Calculated properties

NiCaO3 (space group #221) was studied in r2SCAN+rVV10 (remark: doubtful), where its net moment equals 0.0 μB per atom.
Within DFT (PBEsol), VInBaF6 (space group #156) (up-up-down magnetic order) is found to have a net moment of 0.1 μB per atom.
CoLaSi (space group #129) was studied in PBEsol+SOC, where its net moment equals 0.1 μB per atom.
Within r2SCAN meta-GGA, AuAgCe2Ge2 (space group #156) is found to have a net moment of 0.3 μB per atom.
Within DFT (PBEsol), InCoMn2N (space group #123) (-2% (001) biaxial strain) is found to have a net moment of 0.7 μB per atom.
Hf2FeIr3 (space group Cmmm) was studied in DFT-LDA, where its net moment equals 0.3 μB per atom.
Ga3CuPd4Ce2 (space group #115) was studied in mBEEF, where its net moment equals 0.2 μB per atom.
Co8Mn4VTa3 (space group #221) was studied in r2SCAN meta-GGA, where its net moment equals 1.5 μB per atom.